According to SevenNet-l3i5 (machine-learned potential), intermetallic Cr8Co [I4/mmm] has an elastic tensor component C44 of 104.8 GPa, an isotropic Poisson ratio (VRH) of 0.348, a longitudinal sound speed in the polycrystalline material of 6.382 km/s, a transverse acoustic velocity vT in polycrystalline form of 3.084 km/s and a Debye temperature derived from elastic moduli of 456.6 K.